First-principles data

crystal & space group & theory & volume per atom [Å^3/atom] \\
\hline
Y$_2$RuSi & Amm2 & PBEsol & 21.2 \\